Calculated properties

WC predicts that RuGa2 [Fddd] (+0.75% biaxial strain in the (001) plane) has a calculated energy gap of 0.18 eV. As measured, unstrained RuGa2 (Fddd) has an optical gap of 0.85 eV (298 K).